[PBEsol on r2SCAN+rVV10 geometries] a free-standing (-111) film of 6 cation layers cut from monoclinic (P21/c) HfO2, with 2 H2O taken up on each face, doped with 1 Si for Hf per 44 Å² cell, dopants in the outermost cation layer (remark: not checked against measurements; includes a lasting rearrangement of the host): solution energy (taking up α-cristobalite and giving off monoclinic HfO2) = 0.731 eV per Si
[r2SCAN+rVV10] 6-cation-layer rutile (P42/mnm) GeO2(110) slab in vacuum, dopants in the surface cation layer: 1 Si for Ge in a bare 2×1 cell of 36 Å² (remark: not checked against measurements): solution energy (taking up α-cristobalite and giving off rutile GeO2) = 0.655 eV per Si, change on doping in the vacuum-level step (face near the dopants minus far face) = 0.12 eV
[LDA on r2SCAN+rVV10 geometries] 6-cation-layer rutile (P42/mnm) TiO2(110) slab in vacuum, 2×1 lateral cell (38 Å²), no adsorbates, 1 substitutional Si at Ti sites, dopants in the film centre (remark: not checked against measurements): solution energy (taking up α-cristobalite and giving off rutile TiO2) = 0.804 eV per Si, magnitude of the change on doping in the vacuum-level step = 0.15 eV